r²SCAN+D3(BJ) gives Y4O2IBr3 (space group Cm) an average bond length from Br to its 3 closest atoms of 2.919 Å and an average bond length from I to its 3 closest atoms of 3.122 Å. HSE03 predicts that Cd substituting for Ca in Ca2PdAu (space group P4/mmm) (1 in 16) has a density of states within about 0.4 eV of the Fermi energy of 0.371 states/eV per atom. DD-r²SCANH predicts that a Te atom occupying a S lattice site (site 2 of 2) in ZrSSe (space group Pmn2<sub>1</sub>) (with 6.25% tellurium) has a calculated max. energy gap near E<sub>F</sub> of 1.439 eV and a calculated energy gap between occupied and unoccupied states of 1.439 eV. As measured, ZrSSe (P-3m1) has a band gap of 1.46 eV (single crystal, n-type, approximate). r²SCAN+D3(BJ) predicts that the neutral F interstitial in ordered In<sub>0.8</sub>Ga<sub>0.2</sub>N (space group R3m) (simulation box of 30 atoms) has a net spin magnetic moment per cell of 1 μB and a maximum site-projected spin moment of 0.717 μB. DFT (PBEsol) predicts that LaPdZnGe<sub>2</sub> (lanthanum palladium zinc germanide) (space group I-4m2) has a density of states within about 0.2 eV of the Fermi energy of 0.249 states/eV per atom, a Voigt–Reuss–Hill shear modulus of 47.21 GPa, a Young's modulus (Voigt–Reuss–Hill average) of 123.1 GPa, an elastic stiffness c11 of 171.8 GPa, an elastic stiffness c12 of 56.99 GPa and an elastic stiffness c13 of 78.92 GPa. optB88-vdW predicts that the (001) surface of Sr2P (space group Fd-3m) (6.2 Å film) (remark: doubtful: it includes the strain energy of another functional's geometry) has a surface energy γ of 0.50 J/m^2. r2SCAN meta-GGA gives an atomically thin sheet of Hf<sub>2</sub>VTe<sub>6</sub> (hafnium vanadium telluride) (space group C2/m) (2 ML) (remark: doubtful) a density of states within about 0.2 eV of the Fermi energy of 0.337 states/eV per atom. r2SCAN meta-GGA gives Ni<sub>8</sub>PtSi<sub>3</sub> (nickel platinum silicide) (space group P1) (dopants far apart) (remark: doubtful: the cells may differ in a second way, such as a distortion that only some of them made, so their differences needn't come from the stated change) an E(pair) − E(isolated defects) of -0.250 eV. HSEsol+SOC predicts that the Au-Ag-In compound Au<sub>2</sub>AgIn (space group I-4m2) has a calculated band gap E<sub>g</sub> of 0.00 eV. rigid-ion Morse (force field) gives Sr8SiGe3O16 (space group P1) an average volume per atom of 15.3 Å³ per atom. r²SCAN+D4 predicts that a (100) slab of In<sub>3</sub>Ga<sub>2</sub>AsSb<sub>4</sub> (space group Imm2) (film 6.7 angstroms in thickness) has a CBM depth below vacuum of 4.48 eV. DFT (PBEsol) predicts that a (110) slab of Ba-Zn-Ga compound Ba<sub>8</sub>ZnGa<sub>2</sub> (space group C2/m) (film 11.0 angstroms in thickness) has a density of states within about 0.2 eV of the Fermi energy of 1.196 states/eV per atom. PET-OMat-S (machine-learned potential) predicts that Al substituting for Zn (next to 6 Ag and 2 Au) in AuAg5Zn6 (space group Cmmm) (1 in 18) has a ΔE<sub>sub</sub> of -0.16 eV. DFT (PBEsol) predicts that neutral vanadium on the Ir site (site 1 of 2) in V-Cr-Ir compound VCrIr<sub>6</sub> (space group P-6m2) (supercell size: 24 atoms, reference: pure elements) has an E<sub>form</sub> of -0.21 eV. r2SCAN meta-GGA predicts that a (11-20) slab of Ba-Pd-Zn compound Ba<sub>6</sub>Pd<sub>2</sub>Zn (space group P-31m) (film 15.7 angstroms in thickness) has a mean nearest-neighbour (NN) spacing of 3.148 Å, a height difference between the highest and lowest nuclei in the film of 14.46 Å and a closest atom–atom distance of 3.040 Å. r2SCAN meta-GGA predicts that a (001) slab of AuBiTe (gold bismuth telluride) (space group P2<sub>1</sub>3) (film 10.3 angstroms in thickness) has a VBM depth below vacuum of 4.55 eV.